Computed values

| formula | space group | case | functional | remark | result |
|---|---|---|---|---|---|
| Mo(CO)2(NO)(a) → Mo(CO)(NO)(a) + CO(a) on the molybdenum (111) surface | - | - | rev-vdW-DF2 | further bonds break past the saddle | Mo-C distance in the transition state (breaking bond) 2.60 Å; magnitude of the transition state's imaginary frequency (rigid slab) 39 cm-1; net Bader charge on the adsorbate in the transition state -2.60 e; zero-point correction to the forward barrier -0.01 eV |
| nitrogen substituting for oxygen in amorphous InGaZnO4 | - | at an O site originally bonded to Ga at 1.88 Å, Zn at 2.06 Å, Ga at 2.15 Å, In at 2.18 Å | r2SCAN | a learned potential made the glass; not checked against measurements, and a related check on crystals missed; a single hole may be bound too weakly; one site in one model; may include the glass's own relaxation; includes a lasting rearrangement of the glass | transition level below conduction band (+1/0) 0.94 eV; transition level above valence band (+1/0) 0.31 eV |
| protonolysis reaction Ir(CH2CHCH2)(CO)3(g) + HCl(g) → IrCl(CO)3(g) + CH3CHCH2(g) | - | - | transition-state theory with Eckart tunneling on ωB97M-V//ωB97X-D3(BJ) | this method missed its lab check on rates; part of the path wasn't followed, so the barrier may be higher | log10 of the rate constant in cm³ molecule⁻¹ s⁻¹ (100 °C, high-pressure limit) -20.4; log10 of the rate constant in cm³ molecule⁻¹ s⁻¹ (200 °C, high-pressure limit) -18.9; log10 of the rate constant in cm³ molecule⁻¹ s⁻¹ (300 °C, high-pressure limit) -17.9; log10 of the rate constant in cm³ molecule⁻¹ s⁻¹ (400 °C, high-pressure limit) -17.2 |
| gamma-VH2 | - | - | optB88-vdW//rev-vdW-DF2 | not checked against measurements | harmonic enthalpy of formation at 298 K (from solid V and H2 gas at 1 bar) -0.173 eV/atom |
| Si | - | yttrium on a lattice site | HSE06 | not converged with the cell's size; a charge may not be stable; not checked against measurements | zero phonon line (electron capture at charge 0) 0.59 eV; relaxation energy (electron capture at charge 0) 0.25 eV; mean phonon energy (electron capture at charge 0) 25 meV; lower bound on the Huang Rhys factor (electron capture at charge 0) 10.0; classical barrier to nonradiative capture (electron capture at charge 0) 0.12 eV; emission peak if radiative (electron capture at charge 0) 0.35 eV |
| monoclinic HfO2 | P21/c | Si on Hf's site, charge 0, C1 symmetry | RPBE at r²SCAN's lattice | - | mean distance from Si to 3 O neighbours (for the defect's Si) 1.690 Å |
| adsorbed Al monomer at a type-B step (triangular microfacet) on Cu(111) | - | - | transition-state theory on r²SCAN+rVV10 | this method missed its lab check on barriers; the adatom is metastable, as it's lower once it enters or rearranges the surface | rate per path of hopping along the step's foot (25 °C) 2.6e+07 s⁻¹; rate per path of hopping along the step's foot (100 °C) 2.9e+08 s⁻¹; rate per path of hopping along the step's foot (250 °C) 4.3e+09 s⁻¹; rate per path of hopping along the step's foot (400 °C) 2e+10 s⁻¹ |
| a parallel bilayer of HfSe2 on GaSe in AbbA CaB stacking | - | sites lettered from the bottom, anions in capitals, strained to a common lattice | LDA | not checked against measurements | energy relative to AbbA BcA stacking 21.12 meV per unit cell; interlayer spacing between the facing atomic planes 3.078 Å; electrostatic potential step (vacuum above minus below) 43.0 mV; interlayer shear mode of rigid layers 10.4 cm-1; interlayer breathing mode of rigid layers 26.0 cm-1 |
| the aqueous equilibrium [Co(NH3)3(H2O)3]²⁺ + NH3 ⇌ [Co(NH3)4(H2O)2]²⁺ + H2O | - | - | r²SCAN-D4/SMD//B3LYP-D4 with no outer waters | the same calculation in ωB97M-V/SMD missed its lab check; the method's mean absolute error on like measurements is 8.8 log units | log10 of the binding constant at 25 °C 4.2 |
| strained Si0.5Ge0.5(001)-(2×1):H, lattice-matched in plane to Si (strain −2.0%) | - | reaction GeH4(g) + H* → GeH3* + H2(g) (exchange with a surface group; the molecule's Ge atom gives one of its own H atoms to the leaving group, and takes the surface's) at a surface Si atom, 2.36 nm² cell | ωB97M-V//r²SCAN+rVV10 with a CCSD(T) cluster correction | not checked against measurements; one random arrangement of the alloy | adsorption energy before reaction (negative if bound) -0.27 eV; reaction energy (from the separated reactants to the separated products) -0.30 eV; reaction energy (from the separated reactants to the adsorbed products, before desorption) -0.35 eV; desorption energy of the gaseous product 0.05 eV |
| single K atom on freestanding 1H-WS2 monolayer with two adjacent S column vacancies (four S atoms missing) | - | - | RPBE on r²SCAN+rVV10 geometries | the same calculation in r2SCAN+rVV10 missed its lab check | binding energy (at its deepest site, against the free atom, positive if bound) 2.32 eV; energy relative to the free atom (at the transition state for passing through) 3.90 eV; energy relative to an adatom on the pristine sheet (at its deepest site) -1.57 eV; energy relative to an adatom on the pristine sheet (at the transition state for passing through) 4.65 eV |
| Ag(111) with 0.9 Br per nm² on its terrace | - | etch step *AgBr + *Br → AgBr2(g) (the Ag is an adatom, and takes Br from the terrace), 1.15 nm² cell | rev-vdW-DF2//r²SCAN+rVV10 | not checked against measurements; its electronic state is in doubt; the open-shell product is less sure | overall barrier (largest rise from any state to a later one, desorption included) 3.07 eV |
| hcp Ru | P63/mmc | Mn on Ru's site | r2SCAN | the same calculation in PBEsol missed its lab check | relaxation volume -0.3 Å³; slope of the formation energy with tensile biaxial strain in the (001) plane 26 meV/%; slope of the formation energy with tensile strain under uniaxial stress along [100] 10 meV/% |
| gaseous RuO2Br | - | name: bromodioxoruthenium | ωB97X-D3(BJ) | - | Ru-O distance (center to ligand) 1.641 Å; Ru-Br distance 2.325 Å; Br-Ru-O angle 115 degrees; O-Ru-O angle 129 degrees |
| clean RuAl(110) | - | N atom (in C2H7NSi; bonded to 2 C and Si, and to Al of the surface) of reacted SiH3(NMe2) (split into C2H7NSi (on Al and Ru) and 2 × H (on Ru)), coverage 1.00 per nm² | r²SCAN on r²SCAN+rVV10 geometries | other products may be lower | Bader charge of N (ground state) -1.61 e; Bader charge of N (with the core hole, counting its charge) -1.37 e; adsorbate's gain of Bader electrons with the core hole (which overstates the charge transfer) 0.66 |
| gaseous GeMe3I | - | name: iodotrimethylgermane | binary-encounter-Bethe (BEB) theory on Hartree-Fock orbitals with an ωB97M-V threshold | not checked against measurements | electron-impact ionization rate coefficient (Maxwellian electrons, kT = 2 eV) 8.6e-16 m³/s; electron-impact ionization rate coefficient (Maxwellian electrons, kT = 3 eV) 5.7e-15 m³/s; electron-impact ionization rate coefficient (Maxwellian electrons, kT = 5 eV) 3.2e-14 m³/s; electron-impact ionization rate coefficient (Maxwellian electrons, kT = 10 eV) 1.4e-13 m³/s |
| B4 Nb3 | Immm, No. 71 | - | rev-vdW-DF2 | not checked against measurements | harmonic free energy of formation at 200 °C -0.783 eV/atom; harmonic free energy of formation at 300 °C -0.779 eV/atom; harmonic free energy of formation at 400 °C -0.776 eV/atom |
| the gas-phase dissociative electron attachment e⁻ + GeHMeCl → GeMeCl + H⁻ | - | - | B2GP-PLYP-D3(BJ)//ωB97X-D3(BJ) | not checked against measurements | thermochemical threshold energy at 0 K 1.28 eV |
| third intermediate in the aqueous cleavage of the Si-O bond of Si(OPO(OH)2)(OSiH3)2-OSiH3 (a cluster model of SiO2) by water (helped by H3PO4) | - | 3 further explicit waters, etchant at 1 mol/L, associative path; at this point: adduct | ωB97M-V/SMD//B3LYP-D4 | - | Si-O Wiberg bond order (bond to the leaving group) 0.39; intrinsic atomic orbital charge on the central Si 1.88 e; intrinsic atomic orbital charge on the leaving O -0.85 e |
| single H atom adsorbed on the bcc W(110) surface in each periodic cell | - | 114 Å² surface cell | LAK + Boltzmann transport | the same calculation in r2SCAN missed its lab check | diffuseness 1 - p of electron scattering (share of drift momentum lost, 0 if specular) 0.073; added resistivity times thickness per surface of a thick film (averaged over current directions) 1.20 μΩ cm nm; added resistivity times thickness per surface of a thick film (current along [001]) 1.38 μΩ cm nm; added resistivity times thickness per surface of a thick film (current along [1-10]) 1.02 μΩ cm nm; diffuse-scattering cross-section per defect 5.1 Å²; rise in resistivity times thickness over the clean surface's, scaled to one defect per nm² 0.84 μΩ cm nm |
| N-doped amorphous Ga-Zn-O (one N_O, Ga:Zn = 1:2) | - | at an O site originally bonded to Ga at 1.85 Å, Zn at 1.97 Å, Zn at 2.02 Å, Zn at 2.12 Å | HSE06 (relaxed in HSE06) | a learned potential made the glass; not checked against measurements, and a related check on crystals missed; one site in one model | transition level below conduction band (+1/0) 1.60 eV; transition level below conduction band (0/-1) 0.75 eV; transition level above valence band (+1/-1) 1.60 eV; transition level above valence band (+1/0) 1.17 eV; transition level above valence band (0/-1) 2.03 eV |
| surface dissociation step AlClI* + * → AlCl* + I* on Al/Sc-terminated Al3Sc(111) | - | - | harmonic transition-state theory on RPBE//rev-vdW-DF2 | - | log10 of the forward rate constant in s⁻¹ (200 °C) 12.0; log10 of the forward rate constant in s⁻¹ (300 °C) 12.1; log10 of the forward rate constant in s⁻¹ (400 °C) 12.2; log10 of the backward rate constant in s⁻¹ (300 °C, per site at unit coverages) 9.7 |
| quartz (SiO2) | P3221, No. 154 | substitutional arsenic on the silicon site adjacent to substitutional aluminum on the silicon site, charge 0, atom: O with 1 As at 1.64 Å and 1 Al at 1.81 Å, 1.6 Å from the defect | r²SCAN ΔSCF | such values missed their lab check | core-level O 1s binding-energy shift (relative to the perfect crystal) 0.21 eV; initial-state part of the O 1s shift (relative to the perfect crystal) 0.78 eV; final-state (screening) part of the O 1s shift (relative to the perfect crystal) -0.57 eV |
| uncharged 180° domain wall in an SnS-type monolayer of SnS | - | at +4% strain along the armchair axis with the other axis held, started on a row with an upper metal, two walls per 6 cells | LDA | not checked against measurements; the wall may be at a saddle, and functionals differ widely | wall energy (negative if stripes are preferred) 16.87 meV/Å; peak polar displacement between the walls as a share of the uniform layer's 0.22 |